{"compound": "PbHg2MgTe3S", "space_group": "P1", "method": "DFT-r2SCAN", "theoretical band gap [eV]": 1.26}
{"compound": "MgIn2Sc3Cu6", "space_group": "Immm, no. 71", "method": "DFT-PBEsol", "bulk modulus [GPa]": 103}
{"compound": "In2Te", "space_group": "C2/m, no. 12", "system": "-4.5% biaxial strain in the (001) plane", "method": "WC", "theoretical band gap [eV]": 0.00}
{"compound": "Sr2SSe", "space_group": "P4/mmm", "method": "optB86b-vdW", "theoretical band gap [eV]": 2.26}